Calculations on a (0 1 0)-oriented monoclinic scandium indium nitride Sc3InN4 surface in C2/m, monoclinic (slab thickness = 8.0 Å) with MACE-MPA-0 (machine-learned potential) yield a γ_surf of 2.25 J/m^2.